Calculated properties

According to r²SCAN, a Zn atom (bonded to 4 O at 1.91 to 2.03 Å) in low-density amorphous InGaZnO4 (5.53 g/cm³) (undefected host, quenched structure no. 7) (remark: such values missed their lab check; a learned potential made the glass; the sign means little, as η is near 1) has a quadrupole coupling C_Q of ⁶⁷Zn of -21.7 MHz and a field-gradient asymmetry η of 1.